{"compound": "KNaPrTaO5", "space_group": "P4/nmm", "method": "r²SCAN", "energy separation between the two highest valence bands [eV]": 0.36}
{"compound": "orthorhombic caesium calcium iodide", "method": "r²SCAN+rVV10", "energy separation between the two highest valence bands [eV]": 0.00}